DFT results

ωB97X-D3(BJ) run on gaseous Co(O2CH), name: (formato)cobalt finished: shortest Co–O bond length (central atom to ligand) = 2.040 Å, maximum Co–O distance (central atom to ligand) = 2.086 Å, angle between two Co–O bonds = 65 deg
PBE0-D3(BJ) run on gaseous Co(mmp)3, mmp: 1-methoxy-2-methyl-2-propoxo (remark: a ground state's spin is unsure) finished: shortest Co–O bond distance between the central atom and a ligand = 1.767 Å, longest center-to-ligand Co-O distance = 3.384 Å, IAO atomic charge at the Co center = 1.60 e, central-atom Co charge from Bader charge analysis = 1.68 e
PBE0-D3(BJ) run on gaseous Co(acac)(CO)2, acac: acetylacetonato (remark: a ground state's spin is unsure) finished: shortest Co–O bond distance between the central atom and a ligand = 1.907 Å, longest center-to-ligand Co-O distance = 1.997 Å, central-atom-to-ligand Co-C distance = 1.843 Å, IAO atomic charge at the Co center = 0.96 e, central-atom Co charge from Bader charge analysis = 1.02 e